According to DFT-r2SCAN, an O atom (bonded to 2 Ga and 1 Zn; 2.65 Å from the defect) at interstitial H (charge -1; as a hydroxyl; nearest metals Zn at 2.5 Å, Ga at 2.5 Å, Zn at 2.6 Å, Ga at 2.8 Å and Ga at 3.0 Å) in a-GaZnO (Ga:Zn = 5:1) (remark: such values missed their lab check; a learned potential made the glass; metals trap two of the electrons) has a C_Q(¹⁷O) of 5.54 MHz and a η (EFG) of 0.76.

At the HSE06 on r2SCAN geometries level, an O atom (bonded to 4 Zn; 3.32 Å from the defect) at interstitial H (charge -1; as a hydroxyl; nearest metals Zn at 2.3 Å, Zn at 2.4 Å, In at 2.8 Å, Zn at 3.0 Å and In at 3.0 Å) in a-InZnO (In:Zn = 1:2) (remark: such values missed their lab check; a learned potential made the glass; it may ionize in a larger cell; metals trap two of the electrons, and in HSE06 such forms are almost never as stable as charge +1) shows a C_Q(¹⁷O) of 2.57 MHz.

At the DFT-r2SCAN level, an O atom (bonded to 4 In; 2.46 Å from the defect) at interstitial H (charge +1; as a hydroxyl; nearest metals In at 2.6 Å, Zn at 2.6 Å, In at 2.7 Å, In at 2.7 Å and In at 3.0 Å) in a-InZnO (In:Zn = 2:1) (remark: such values missed their lab check; a learned potential made the glass; includes a lasting rearrangement of the glass) shows a C_Q(¹⁷O) of -1.98 MHz and a η (EFG) of 0.74.

At the r2SCAN with semicore states level, an O atom (bonded to 2 Ga and 1 Zn at 1.84 to 1.95 Å) in a-GaZnO (Ga:Zn = 2:1) (defect-free, melt-quenched sample 8) (remark: such values missed their lab check; a learned potential made the glass) shows a C_Q(¹⁷O) of 5.21 MHz.